Within HSE06 ΔSCF on r2SCAN geometries, a Ga atom (with a share of the trapped electrons; neighbours O at 1.86, 1.88 and 1.97 Å; nearest metal In at 2.59 Å; 2.98 Å from the defect) at an O vacancy holding one H (charge -1; as H on metal; the missing O was bonded to 2 In and 1 Ga; nearest metals In at 2.0 Å, In at 2.3 Å, Ga at 2.4 Å, Ga at 3.0 Å and Zn at 3.5 Å) in a-In–Ga–Zn–O with cation ratio In:Ga:Zn = 3:1:2 (remark: not checked against measurements; a learned potential made the glass; metals trap two of the electrons, and in HSE06 such forms are almost never as stable as charge +1; without the cell's charged background, about 0.2 eV higher per unit of positive charge) is found to have a core-level Ga 2p binding-energy shift (relative to its element's mean in the defect-free film) of -0.38 eV.

bond scission in a free Mo(CO)5(PF3) molecule to form Mo(CO)5 and PF3 was studied in ωB97M-V//ωB97X-D3(BJ) (remark: not checked against measurements), where its bond dissociation energy at 0 K equals 1.59 eV.

Within HSE06, interstitial N in alpha-quartz SiO2 [P3221] (net spin 1 μB at charge -2 and 0 μB at charge -3, in a metastable form at charge -3) (remark: one charge is never the lowest (negative U); an unsure charge correction; such values missed their lab check) is found to have a relaxation energy (charge -2, from the geometry of charge -3) of 2.15 eV and a relaxation energy (charge -3, from the geometry of charge -2) of 2.20 eV.

the seventh intermediate in the aqueous cleavage of the Si-N bond of Si(NH2)3-N(CH3)SiH3 (a cluster model of SiCN) by water (helped by H3PO4) (3 further explicit waters, etchant at 1 mol/L, associative path; at this point: adduct) was studied in ωB97M-V/SMD//B3LYP-D4, where its Si-N Wiberg bond order (bond to the leaving group) equals 0.74, its intrinsic atomic orbital charge on the central Si equals 1.74 e, its intrinsic atomic orbital charge on the leaving N equals -1.02 e and its Si-O Wiberg bond order (new bond) equals 0.72.

The reaction O-H* + HfCp(NMe2)3 → O-Hf(C5H5)(NMe2)2* + HNMe2 (HfCp(NMe2)3 = (cyclopentadienyl)tris(dimethylamido)hafnium) at a full inhibitor layer of (dimethylamino)trimethylsilane (bound by SiMe3(NMe2) + H* → SiC3H9* + C2H7N; 2.5 per nm²) on a-HfO2 (6.7 OH/nm²) (1.19 nm² supercell, gas pressure 10 Pa) was studied in transition-state theory on rev-vdW-DF2//r2SCAN+rVV10 (remark: not checked against measurements; a surface atom is drawn up, over an unknown barrier; an unconfirmed saddle; one patch of a glass that a learned potential made; other bonds change too; the separated products may be too high; with estimated vibrations), where its log10 of the net rate per site in s⁻¹, ignoring competing reactions (150 °C) equals -24.4, its log10 of the net rate per site in s⁻¹, ignoring competing reactions (250 °C) equals -21.1 and its log10 of the net rate per site in s⁻¹, ignoring competing reactions (350 °C) equals -18.9.

the reaction Mo(NH2)F6* → Mo(NH)F6* + H* on Mo/N-terminated β-Mo2N(001) was studied in harmonic transition-state theory on r2SCAN+rVV10//rev-vdW-DF2 (remark: the same calculation in rev-vdW-DF2 missed its lab check on barriers; may include the slab's own magnetism), where its log10 of the forward rate constant in s⁻¹ (200 °C) equals 0.5, its log10 of the forward rate constant in s⁻¹ (300 °C) equals 2.7, its log10 of the forward rate constant in s⁻¹ (400 °C) equals 4.2 and its log10 of the backward rate constant in s⁻¹ (300 °C, per site at unit coverages) equals 4.5.

gaseous SnH3(SMe) (name: trihydrido(methanethiolato)tin) was studied in binary-encounter-Bethe (BEB) theory on Hartree-Fock orbitals with an ωB97M-V threshold (remark: not checked against measurements), where its electron-impact ionization rate coefficient (Maxwellian electrons, kT = 2 eV) equals 4.8e-16 m³/s, its electron-impact ionization rate coefficient (Maxwellian electrons, kT = 3 eV) equals 3.5e-15 m³/s, its electron-impact ionization rate coefficient (Maxwellian electrons, kT = 5 eV) equals 2e-14 m³/s and its electron-impact ionization rate coefficient (Maxwellian electrons, kT = 10 eV) equals 9.5e-14 m³/s.

An In atom (neighbours O at 2.10, 2.11, 2.12, 2.14 and 2.36 Å; nearest metal Ga at 3.22 Å; 4.22 Å from the defect) at an O vacancy holding one H (charge 0; as H on metal; the missing O was bonded to 1 In, 1 Ga and 2 Zn; nearest metals In at 2.0 Å, In at 2.0 Å, Zn at 2.1 Å, Ga at 2.6 Å and Zn at 3.3 Å) in a-In–Ga–Zn–O with cation ratio In:Ga:Zn = 1:1:2 was studied in HSE06 on r2SCAN geometries (remark: a learned potential made the glass; it may ionize in a larger cell; this form is never the stable one in HSE06), where its net s spin on the atom (in its PAW sphere) equals 0.006 electrons, its net p spin on the atom (in its PAW sphere) equals 0.002 electrons and its net d spin on the atom (in its PAW sphere) equals 0.000 electrons.

The 90° Shockley partial dislocation in cubic BAs (boron arsenide) [F-43m] (Burgers vector 1/6⟨112⟩, line along ⟨110⟩, glide plane (111), core structure: glide set, with the double-period reconstruction, dipole array with cores 17 Å apart) was studied in r2SCAN (remark: not checked against measurements), where its shortest B-As bond (at the B core) equals 2.00 Å, its longest B-As bond (at the B core) equals 2.22 Å and its B-B bond length (at the B core) equals 1.79 Å.

hexagonal GaN (gallium nitride) [P6_3mc] (WZ, [0001] tension, other σ_ij = 0) was studied in HSE06 on r2SCAN geometries (remark: on a coarse k-mesh that may miss the band edges), where its band gap (at r2SCAN's highest stress) equals 1.70 eV.

Si3H8 adsorbed on Si/Ti-terminated Ti5Si3(0001) was studied in optB88-vdW//rev-vdW-DF2 (remark: the same calculation in rev-vdW-DF2 missed its lab check on binding energies; the program warned about an electronic state), where its harmonic free energy of adsorption at 10 Pa (200 °C) equals -1.17 eV, its harmonic free energy of adsorption at 10 Pa (300 °C) equals -0.89 eV and its harmonic free energy of adsorption at 10 Pa (400 °C) equals -0.61 eV.

the gas-phase dissociative electron attachment e⁻ + EtCHO → CH2CHO + CH3⁻ (parent molecule: propanal) was studied in PBE0-D3(BJ)//ωB97X-D3(BJ) (remark: not checked against measurements), where its thermochemical threshold energy at 0 K equals 3.51 eV.

The coherent twin on (111) whose composition plane is an anion layer in cubic TiN (titanium nitride) [Fm-3m] was studied in r2SCAN (remark: rough), where its expansion normal to the fault equals 0.12 Å.

an individual Ru ad-atom on Ru(0001) whose topmost layer has one in four atoms replaced by Ge was studied in PBEsol (remark: not checked against measurements; the added element's arrangement is assumed), where its hopping diffusion barrier in the easiest direction equals 0.572 eV and its barrier for exchange with a surface atom equals 0.740 eV.

the rock-salt ZrN Σ3 (110)/(114)[1-10] asymmetric tilt grain boundary was studied in r2SCAN (remark: not checked against measurements), where its work of separation to the crystal's plain, relaxed faces equals 3.59 J/m² and its work of cleaving the perfect crystal on the boundary's planes equals 4.88 J/m².

dissociative electron attachment to gas-phase IrOF yielding IrF⁻ + O was studied in r2SCAN-D4//ωB97X-D3(BJ) (remark: not checked against measurements), where its thermochemical threshold energy at 0 K equals 4.26 eV.

Within DD-PBE0 on HSE06 geometries, the point defect H_i in wurtzite aluminum nitride [P6_3mc] (charge 0, spin 1/2, about C3v symmetry, nucleus: N with 4 Al at 1.88 to 1.90 Å, 2.33 Å from the atom with the most spin, mean of 3 alike) (remark: this charge is never the stable one) is found to have an isotropic ¹⁴N hyperfine coupling a of 7.92 MHz, an axial ¹⁴N hyperfine coupling b (A∥ = a + 2b) of 2.96 MHz, a quadrupole coupling eQVzz/h of ¹⁴N of -0.03 MHz and a net spin on the atom (in its Voronoi cell) of 0.052 electrons.

Within TASK on r2SCAN geometries, InGaZnO4 in the R3m structure with 25% Lu occupancy of the Zn positions (dopant density 3.1×10²¹ cm⁻³) (Ga/Zn layer-ordered crystal, periodic neutral dopants, pristine r2SCAN cell, no SOC) (remark: not checked against measurements) is found to have a shift on doping of the lowest level into which the valence band edge splits of -1.004 eV, a spectral weight of the lowest level into which the valence band edge splits of 21 %, a shift on doping of the second-lowest level into which the valence band edge splits of -0.520 eV and a spectral weight of the second-lowest level into which the valence band edge splits of 51 %.

Within transition-state theory on r2SCAN+rVV10, HfCl4 adsorbed on a full inhibitor layer of butylphosphonic acid (bound by BuPO3H2 + OH* → PC4H10O3* + H2O; 4.7 per nm²), less one molecule per cell, on a-Ta2O5 (4.7 OH/nm²) (1.27 nm² supercell, gas pressure 10 Pa) (remark: not checked against measurements; one patch of a glass that a learned potential made; the reference layer relaxed to a lower form; the slab has a lower form; with estimated vibrations) is found to have a log10 of the equilibrium fractional coverage by the intact molecule, ignoring reactions (250 °C) of 0.0.

Within ωB97X-D3(BJ), gaseous MgBr2 (name: magnesium dibromide) is found to have a Mg-Br distance (center to ligand) of 2.312 Å and a Br-Mg-Br angle of 180 degrees.

a shorted capacitor of polar (Pca21) ZrO2 (001) between RuAl(110) electrodes (8 cation planes thick, CsCl-type RuAl strained to fit the film, abrupt single-domain model, polarization counted from cubic fluorite, at the interface that the polarization points toward) was studied in r2SCAN+rVV10 (remark: not checked against measurements), where its areal density of contacts from the film's O to the electrode's Al equals 3.8 per nm², its shortest length of contacts from the film's O to the electrode's Al equals 1.93 Å, its mean length of contacts from the film's O to the electrode's Al equals 1.96 Å, its areal density of contacts from the film's O to the electrode's Ru equals 6.3 per nm², its shortest length of contacts from the film's O to the electrode's Ru equals 2.11 Å and its mean length of contacts from the film's O to the electrode's Ru equals 2.23 Å.

the gas-phase reaction Hf(NEtMe)(OMe)3 → HfH(OMe)3 + MeN=CHMe was studied in transition-state theory on ωB97M-V//PBE0-D3(BJ) (remark: not checked against measurements; the saddle lies below the separated products), where its log10 of the high-pressure rate constant in s⁻¹ (200 °C) equals -5.9, its log10 of the high-pressure rate constant in s⁻¹ (300 °C) equals -2.7 and its log10 of the high-pressure rate constant in s⁻¹ (400 °C) equals -0.3.

Within r2SCAN+rVV10//rev-vdW-DF2, the decomposition of adsorbed CH2CH to adsorbed CH2C and adsorbed H on the silicon-terminated (10-11) face of hexagonal MoSi2 (remark: not checked against measurements) is found to have a reaction energy (each species adsorbed separately) of -0.03 eV.

Within r2SCAN+rVV10, wurtzite AlN with Mg on 8.33% of the cation sites and Hf on 8.33% of the cation sites ((0001) film at 0% biaxial strain, one quasi-random Al40Mg4Hf4N48 cell) is found to have a mean Born effective charge of Al (perpendicular to c) of 2.56 e, a mean Born effective charge of Al (along c) of 2.72 e, a mean Born effective charge of Mg (perpendicular to c) of 1.83 e, a mean Born effective charge of Mg (along c) of 2.05 e, a mean Born effective charge of Hf (perpendicular to c) of 3.51 e and a mean Born effective charge of Hf (along c) of 4.02 e.